* SrPb$_2$As$_2$ (P$\bar{3}$m1): DFT-HSE06 band gap by HSE06 0.16 eV
* MgCd2TeO6 (P21/c): DFT-HSE06 band gap by HSE06 3.35 eV